First-principles data

⅓ CN + ⅓ F + ⅓ P on the C face of 3C-SiC(111) at +2% strain; GGA-PBEsol (remark: counted from the hydrogen-terminated face); induced surface stress: -4.84 N/m